Simulation summary

We ran isotropic Eliashberg theory in r²SCAN on D022 HfGa₃ (No. 139) and found that its Tc (isotropic Migdal–Eliashberg) is 0.0 K.

We ran strained cells' levels (r²SCAN, without spin-orbit coupling) on Ag2TeS3 (Cc) and found that its deformation potential constant E1 for electrons is 1.4 eV.

When 2H beta-GaSe is calculated with r²SCAN's bands fitted to HSE06's (with spin-orbit coupling), the band gap used in the calculation (HSE06 with spin-orbit coupling) is 1.69 eV.

When MgSnAsP (No. 9) (temperature: 300) is calculated with r²SCAN+rVV10, the lattice contribution to the thermal conductivity at 300 K, maximized over direction (Boltzmann equation, r2SCAN functional) is 14.74 W/(m K), the mean κ_lat at 300 K with no phonon–isotope scattering (r2SCAN phonon BTE) is 13.15 W/(m K), the 4ph scattering rate Γ_4ph normalised by the total rate for heat-carrying modes at 300 K (BTE with r2SCAN force constants) is 9.2 %, the mean free path above which phonons carry half of the heat at 300 K (Boltzmann transport, r²SCAN) is 194.8 nm, the lattice thermal conductivity κa at 300 K from r2SCAN BTE calculations is 12.21 W/(m K) and the BTE-calculated b-direction phonon thermal conductivity κph at 300 K in r2SCAN is 11.42 W/(m K).

We ran r²SCAN+rVV10 on the Tl₈S₃Cl₂ (22-1) surface (No. 12) (remark: perhaps lowered by a distortion) and found that its surface formation energy is 0.30 J/m².

When ordered Mg₀.₄Cd₀.₆Se (No. 119) is calculated with r²SCAN+rVV10, the lattice thermal conductivity κa at 300 K from r2SCAN BTE calculations is 5.22 W/(m K), the BTE-calculated b-direction phonon thermal conductivity κph at 300 K in r2SCAN is 5.22 W/(m K), the κL,c(300 K) from DFT (r2SCAN) + phonon BTE is 3.84 W/(m K), the mean free path above which phonons carry half of the heat at 300 K (Boltzmann transport, r²SCAN) is 73.0 nm, the mean κ_lat at 300 K with no phonon–isotope scattering (r2SCAN phonon BTE) is 4.87 W/(m K) and the 4ph scattering rate Γ_4ph normalised by the total rate for heat-carrying modes at 300 K (BTE with r2SCAN force constants) is 23.7 %.

We ran r²SCAN+rVV10, from the Fermi surface on Zr₂Co₂Zn (No. 127) and found that its ⟨ħω_p⟩ is 2.61 eV.

When KLa₂NbO₆ (No. 14) is calculated with DFT-HSE06, the static dielectric constant κ is 38.4.

We ran r²SCAN+rVV10 on CuAlTe2 (I-42d) and found that its E_form is -0.40 eV atom⁻¹.

We ran at 0 K, r²SCAN on CdBeSe₂ (No. 122) and found that its max. clamped EO coefficient rij is 2.44 pm/V, its maximum clamped n³r/ε (ε along the applied field) is 4.11 pm/V and its maximum clamped electro-optic figure of merit n³r is 38.42 pm/V.

We ran G0W0@PBEsol on α-MnAs and found that its excited-electron lifetime at 2 eV from one-shot GW on top of PBEsol is 2.2 fs, its hot-electron inelastic scattering length at 2 eV by G0W0 starting from PBEsol is 0.9 nm, its hot-electron inelastic scattering length at 5 eV by G0W0 starting from PBEsol is 1.5 nm, its hole lifetime at 2 eV (G0W0 on PBEsol) is 4.8 fs, its inelastic mean free path λh for holes at 2 eV from one-shot GW with a PBEsol starting point is 1.1 nm and its majority-to-minority electron IMFP ratio λ↑/λ↓ at 2 eV from G₀W₀ with a PBEsol starting point is 4.4.

We ran r²SCAN+rVV10 on CsTeSe3 (P21/c) and found that its crystallographic density Dx is 4.92 g/cc, its E_hull (compound itself excluded from the hull) is -19 meV atom⁻¹ and its cohesive energy per atom is 2.85 eV atom⁻¹.